With PBEsol on HSE06 geometries, we obtain for the In–vacancy pair (In_Si–V_Si) in diamond cubic silicon (charge -2, spin 1/2, about C2h symmetry, nucleus: Si with 3 Si at 2.34 to 2.38 Å and 1 In at 2.81 Å, 3.76 Å from the atom with the most spin, mean of 2 alike) an atomic spin population (Voronoi partitioning) of 0.034 electrons.